DFT results

With BEEF-vdW, we obtain for MoWNb2S4Se4 [Pmm2, orthorhombic] (remark: doubtful: the cell and its end members may not have kept one structure) an excess enthalpy over a mechanical mixture of P-6m2 MoNbS2Se2 and P-6m2 WNbS2Se2 of -0.939 meV/atom.